Computed values

PBEsol+D3 predicts that the (010) surface of CuHg2InSe4 (Cm) (10.5 Å film) has an IP of 4.77 eV.
DFT (PBEsol) predicts that Al replacing Si in a sheet of SiP (1 out of 32) (remark: doubtful) has an IP of 5.85 eV.